Computed values

Q: What does DD-PBE0 on HSE06 geometries give for a complex of a substitutional gallium dopant and a substitutional gold dopant (Ga_{Si}–Au_{Si}) in Si-I (charge -1, spin 1/2, about Cs symmetry, nucleus: Si with 4 Si at 2.32 to 2.36 Å, 4.69 Å from the atom with the most spin, mean of 2 alike) (remark: the isotropic part lacks core polarization)?
A: The A_iso(²⁹Si) is -13.2 MHz and the anisotropic part b of the silicon-29 hyperfine interaction (where A∥ = a + 2b) is -2.47 MHz.